Computed values

[r2SCAN+U] monoclinic Pr2NiTiO6 (space group P2_1/c, monoclinic): r2SCAN+U BTE phonon MFP at 50% thermal conductivity accumulation at room temperature = 66.8 nm, relative weight of four-phonon processes in the scattering of heat-conducting phonons at room temperature (r2SCAN+U Boltzmann transport) = 5.0 %
[PBEsol, with HSE06's band energies] tetragonal Ag2GaAlTe4 (space group I-4, tetragonal): share of electron resistivity from LA and TA phonon scattering (nearest 5%) = 5 %, momentum relaxation time τm of electrons = 130 fs, μe (best axis, full e–ph matrix elements) = 1700 cm²/(V s), thermopower magnitude at an electron density of 10¹⁸ cm⁻³ from the same model = 210 μV K⁻¹, electron density-of-states effective mass (HSE06) = 0.12 m_e, in-plane (basal) mobility of electrons in a uniaxial crystal = 1600 cm²/(V s)